Computed values

formula	space group	theory	result
K2Ag2SnSe4	P2/c	r²SCAN+rVV10	hole mass (normal to the ab plane) 0.99 m_e; hole mass (along b) 1.5 m_e; hole mass (along a) 1.8 m_e
CaPdF6	R-3	r2SCAN	hole mass (in the ab plane) 7.5 m_e; hole mass (along c) 6.2 m_e
C10H22MnN4O16P4	P-1	r²SCAN+U+rVV10	hole mass (at 12° from [110]) 20 m_e
SrBi2HfO6	R3	r2SCAN	hole mass (in the ab plane) 4.8 m_e; hole mass (along c) 15 m_e
YCu3Te3	Pnnm	r2SCAN	hole mass (along c) 0.26 m_e; hole mass (along b) 0.50 m_e; hole mass (along a) 0.57 m_e
Cs3Sr2PaO6	C2/m	r2SCAN	hole mass (at 2° from the normal to the ab plane) 1.9 m_e; hole mass (at 2° from a) 4.2 m_e; hole mass (along b) 4.4 m_e
Sc(NH3)2Br3	P-1	r²SCAN+rVV10	hole mass (at 4° from [1−11]) 2.4 m_e; hole mass (at 18° from [1−1−1]) 7.4 m_e
double perovskite Ca2NiWO6	-	r²SCAN+U	hole mass (at 14° from the normal to the ab plane) 3.5 m_e; hole mass (along b) 5.9 m_e; hole mass (at 14° from a) 6.6 m_e